Computed values

monoclinic Cu3Ga2 [C2/m, No. 12]
functional: PBEsol
remark: without LO-TO splitting
highest phonon wavenumber at q = 0 (without LO–TO splitting): 213 1/cm

rhombohedral In2N [R-3m, No. 166]
functional: PET-MAD-S 1.6 (machine-learned potential)
remark: without LO-TO splitting
highest phonon wavenumber at q = 0 (without LO–TO splitting): 271 1/cm

tetragonal Pt3ZnGa2 [P4/mmm, No. 123]
functional: MACE-MPA-0 (machine-learned potential)
remark: without LO-TO splitting
highest phonon wavenumber at q = 0 (without LO–TO splitting): 181 1/cm

CaGe [Cmcm], -3% biaxial strain in the (001) plane
functional: HSE06
remark: without LO-TO splitting
highest phonon wavenumber at q = 0 (without LO–TO splitting): 245 1/cm